Task: estimate the LDA+U result for tetragonal EuFeCoP$_{2}$ (I$\bar{4}$m2).
Answer: density of states within about 0.2 eV of the Fermi level 0.532 states/eV per atom, spin polarisation near the Fermi level 5.00 % and largest spin moment on one atom 6.697 μB